Simulation summary

| crystal | symmetry | system | theory | remark | surface energy [J/m²] |
|---|---|---|---|---|---|
| Y2RuIr3 | R-3m | (0001) surface | DFT (r2SCAN) | - | 2.12 |
| L12 Fe3Ge (110) surface | - | - | DFT (r2SCAN) | - | 2.06 |
| Hg6Si2O7 | C2/m | (10-1) surface | DFT (r2SCAN) | - | 0.43 |
| hexagonal zinc monosulfide (11-20) surface | - | - | r2SCAN+rVV10 | - | 0.64 |
| thorium indium antimonide Th2InSb | #225 | (110) surface plane | r2SCAN+rVV10 | - | 0.88 |
| Lu6MgPt7 | R-3 | (14-50) surface | DFT (r2SCAN) | - | 1.23 |
| TlAgMgCdSe4 | P-42c | (210) surface | DFT (r2SCAN) | - | 0.43 |
| MnTiN2 | Pna21 | (010) surface | DFT (r2SCAN) | - | 1.84 |
| NaLi4Mg4Zn5BeAl5Te20 (4-23) surface | #1 | - | DFT (r2SCAN) | - | 0.36 |
| zinc hafnium osmium oxide Zn15Hf16OsO48 | #146 | (11-20) surface plane | DFT (r2SCAN) | may be polar | 1.65 |
| Ni3Ga2Ge | P63/mmc | (0001) surface, no spin | DFT (r2SCAN) | - | 1.48 |
| LiBa24Sb6I29 | Cm | (010) surface | DFT (r2SCAN) | - | 0.33 |
| Re2O7 | P212121 | (001) surface | DFT (r2SCAN) | - | 0.07 |
| barium rhodium copper phosphide Ba2Rh2Cu4P5 | #139 | (105) surface plane | DFT (r2SCAN) | - | 0.81 |
| Ti2CS2 (0001) surface | #164 | - | DFT (r2SCAN) | - | 0.04 |
| intermetallic La2RuPtAl2 (102) surface | #26 | - | DFT (r2SCAN) | - | 1.06 |